Simulation summary

r2SCAN predicts that Zr3TiN4 in Pm-3m has an imaginary part of the dielectric constant due to interband transitions at 3 eV of 1.7 and an imaginary part of the dielectric constant due to interband transitions at 5 eV of 5.9.
r²SCAN+rVV10 predicts that Sr2ScHfAs4 in P2/m has an imaginary part of the dielectric constant due to interband transitions at 0.5 eV of 15, an imaginary part of the dielectric constant due to interband transitions at 0.75 eV of 16, an imaginary part of the dielectric constant due to interband transitions at 1 eV of 7.5, an imaginary part of the dielectric constant due to interband transitions at 1.25 eV of 12, an imaginary part of the dielectric constant due to interband transitions at 1.5 eV of 11 and an imaginary part of the dielectric constant due to interband transitions at 2 eV of 9.4.
r2SCAN predicts that trigonal Hf2Rh3Zn in P-3m1 has an imaginary part of the dielectric constant due to interband transitions at 3 eV of 13 and an imaginary part of the dielectric constant due to interband transitions at 5 eV of 14.
r²SCAN+rVV10 gives monoclinic CuTeSe2 in Cm an imaginary part of the dielectric constant due to interband transitions at 3 eV of 7.9 and an imaginary part of the dielectric constant due to interband transitions at 5 eV of 5.1.
r2SCAN predicts that tetragonal Tb5Au2Bi in I4/mcm has an imaginary part of the dielectric constant due to interband transitions at 0.5 eV of 53, an imaginary part of the dielectric constant due to interband transitions at 0.75 eV of 46, an imaginary part of the dielectric constant due to interband transitions at 1 eV of 36, an imaginary part of the dielectric constant due to interband transitions at 1.25 eV of 26, an imaginary part of the dielectric constant due to interband transitions at 1.5 eV of 20 and an imaginary part of the dielectric constant due to interband transitions at 2 eV of 12.
r2SCAN gives tetragonal Ni2RuPd in P4/mmm an imaginary part of the dielectric constant due to interband transitions at 0.5 eV of 217, an imaginary part of the dielectric constant due to interband transitions at 0.75 eV of 130, an imaginary part of the dielectric constant due to interband transitions at 1 eV of 83, an imaginary part of the dielectric constant due to interband transitions at 1.25 eV of 58, an imaginary part of the dielectric constant due to interband transitions at 1.5 eV of 48 and an imaginary part of the dielectric constant due to interband transitions at 2 eV of 27.
r2SCAN gives tetragonal TiTaCu2Si4 in P4mm an imaginary part of the dielectric constant due to interband transitions at 0.5 eV of 24, an imaginary part of the dielectric constant due to interband transitions at 0.75 eV of 25, an imaginary part of the dielectric constant due to interband transitions at 1 eV of 26, an imaginary part of the dielectric constant due to interband transitions at 1.25 eV of 27, an imaginary part of the dielectric constant due to interband transitions at 1.5 eV of 25 and an imaginary part of the dielectric constant due to interband transitions at 2 eV of 29.
r²SCAN+rVV10 predicts that orthorhombic Y5Pd2Te2 in Cmce has an imaginary part of the dielectric constant due to interband transitions at 0.5 eV of 38, an imaginary part of the dielectric constant due to interband transitions at 0.75 eV of 32, an imaginary part of the dielectric constant due to interband transitions at 1 eV of 33, an imaginary part of the dielectric constant due to interband transitions at 1.25 eV of 20, an imaginary part of the dielectric constant due to interband transitions at 1.5 eV of 15 and an imaginary part of the dielectric constant due to interband transitions at 2 eV of 9.6.
r²SCAN+rVV10 gives monoclinic BaPd2Sb2 in P2_1/m an imaginary part of the dielectric constant due to interband transitions at 0.5 eV of 64, an imaginary part of the dielectric constant due to interband transitions at 0.75 eV of 35, an imaginary part of the dielectric constant due to interband transitions at 1 eV of 28, an imaginary part of the dielectric constant due to interband transitions at 1.25 eV of 20, an imaginary part of the dielectric constant due to interband transitions at 1.5 eV of 11 and an imaginary part of the dielectric constant due to interband transitions at 2 eV of 8.2.
r2SCAN gives tetragonal Y2ZnGa5 in I4mm an imaginary part of the dielectric constant due to interband transitions at 3 eV of 11 and an imaginary part of the dielectric constant due to interband transitions at 5 eV of 7.0.
r2SCAN predicts that Sc2MgAu in P4/mmm has an imaginary part of the dielectric constant due to interband transitions at 0.5 eV of 48, an imaginary part of the dielectric constant due to interband transitions at 0.75 eV of 41, an imaginary part of the dielectric constant due to interband transitions at 1 eV of 47, an imaginary part of the dielectric constant due to interband transitions at 1.25 eV of 28, an imaginary part of the dielectric constant due to interband transitions at 1.5 eV of 23 and an imaginary part of the dielectric constant due to interband transitions at 2 eV of 15.
r2SCAN gives Au5Bi4 in I4/mmm an imaginary part of the dielectric constant due to interband transitions at 3 eV of 16 and an imaginary part of the dielectric constant due to interband transitions at 5 eV of 6.0.
r2SCAN predicts that orthorhombic SrAg2InGe in Imm2 has an imaginary part of the dielectric constant due to interband transitions at 0.5 eV of 15, an imaginary part of the dielectric constant due to interband transitions at 0.75 eV of 19, an imaginary part of the dielectric constant due to interband transitions at 1 eV of 13, an imaginary part of the dielectric constant due to interband transitions at 1.25 eV of 11, an imaginary part of the dielectric constant due to interband transitions at 1.5 eV of 15 and an imaginary part of the dielectric constant due to interband transitions at 2 eV of 16.
r2SCAN gives trigonal LiGdCu2P2 in P-3m1 an imaginary part of the dielectric constant due to interband transitions at 3 eV of 12 and an imaginary part of the dielectric constant due to interband transitions at 5 eV of 9.4.
r2SCAN predicts that cubic SrPtP in P2_13 has an imaginary part of the dielectric constant due to interband transitions at 3 eV of 10 and an imaginary part of the dielectric constant due to interband transitions at 5 eV of 5.3.
r2SCAN predicts that orthorhombic Y2Ni2Si3 in Cmcm has an imaginary part of the dielectric constant due to interband transitions at 0.5 eV of 34, an imaginary part of the dielectric constant due to interband transitions at 0.75 eV of 27, an imaginary part of the dielectric constant due to interband transitions at 1 eV of 24, an imaginary part of the dielectric constant due to interband transitions at 1.25 eV of 28, an imaginary part of the dielectric constant due to interband transitions at 1.5 eV of 19 and an imaginary part of the dielectric constant due to interband transitions at 2 eV of 18.